Task: estimate the RPBE//rev-vdW-DF2 result for the reaction Ir(acac)(CO)* → Ir(acac)* + CO* on Si-terminated IrSi(011) (axes b < a < c) (acac: acetylacetonate) (remark: the barrier may be far too high, as the path may not begin at the reactant's lowest pose).
Answer: activation barrier from the adsorbed reactant 1.22 eV

Q: What does optB88-vdW//rev-vdW-DF2 give for the reaction CH3CHCHCH2* → CH2CHCHCH2* + H* on Ru(10-15) (remark: the same calculation in rev-vdW-DF2 missed its lab check)?
A: The activation barrier from the adsorbed reactant is 0.18 eV.

Task: estimate the rev-vdW-DF2 result for the reaction Hacac* → acac* + H* on Al-terminated RuAl(100) (Hacac: acetylacetone (enol), acac: acetylacetonate) (remark: this method missed its lab check).
Answer: activation barrier from the adsorbed reactant 1.16 eV and energy of the transition state relative to the gas-phase reactant -1.46 eV

Q: What does optB88-vdW//rev-vdW-DF2 give for CH3CH2CH2CH3(ads) → CH3CH2CH2CH2(ads) + H(ads) on the Ir(211) surface (remark: the same calculation in rev-vdW-DF2 missed its lab check)?
A: The activation barrier from the adsorbed reactant is 0.42 eV and the energy of the transition state relative to the gas-phase reactant is -0.34 eV.

Q: What does r2SCAN+rVV10//rev-vdW-DF2 give for the dissociation of adsorbed CNH2 into adsorbed CNH and adsorbed H on the Ru/Si-terminated (110) surface of CsCl-type RuSi (remark: the same calculation in rev-vdW-DF2 missed its lab check)?
A: The activation barrier from the adsorbed reactant is 1.39 eV.

Task: estimate the RPBE//rev-vdW-DF2 result for SiH3F* dissociation to SiH2F* and H* on C54-phase TiSi2(131) with mixed Si/Ti termination (indexed with a < b < c).
Answer: activation barrier from the adsorbed reactant 0.10 eV and energy of the transition state relative to the gas-phase reactant -0.53 eV

Task: estimate the optB88-vdW//rev-vdW-DF2 result for the reaction N(CH3)2* → CH3NCH2* + H* on Rh(111) (remark: the same calculation in rev-vdW-DF2 missed its lab check).
Answer: activation barrier from the adsorbed reactant 0.54 eV

Task: estimate the rev-vdW-DF2 result for Si(CH3)3(N(CH3)2)* → Si(CH3)3* + N(CH3)2* on the Mo(110) surface (remark: this method missed its lab check; a lower path, on which other bonds change too, may exist; only an estimate, as no saddle converged).
Answer: activation barrier from the adsorbed reactant 0.93 eV and energy of the transition state relative to the gas-phase reactant -0.18 eV

Task: estimate the rev-vdW-DF2 result for breakdown of Ir(CH2CHCH2)(CO)2 already adsorbed on Al/Ir-terminated IrAl(110) into Ir(CO)2* and CH2CHCH2* (remark: this method missed its lab check).
Answer: activation barrier from the adsorbed reactant 0.90 eV

Q: What does optB88-vdW//rev-vdW-DF2 give for I abstraction from adsorbed SiI3OC(CH3)(CHC(CH3)(O)), giving SiI2OC(CH3)(CHC(CH3)(O))* + I*, on Si-terminated CoSi2(111) (remark: the same calculation in rev-vdW-DF2 missed its lab check; a lower, chelated state may have been missed)?
A: The activation barrier from the adsorbed reactant is 0.49 eV.

Q: What does optB88-vdW//rev-vdW-DF2 give for MoNCl2* → MoCl2* + N* on the Mo/N-terminated β-Mo2N(001) surface (remark: the same calculation in rev-vdW-DF2 missed its lab check; the saddle has no imaginary mode on a rigid slab; an earlier saddle may be higher)?
A: The activation barrier from the adsorbed reactant is 1.21 eV.

Task: estimate the RPBE//rev-vdW-DF2 result for breakdown of Al(CH3)I already adsorbed on Al/Sc-terminated Al3Sc(111) into AlI* and CH3*.
Answer: activation barrier from the adsorbed reactant 1.21 eV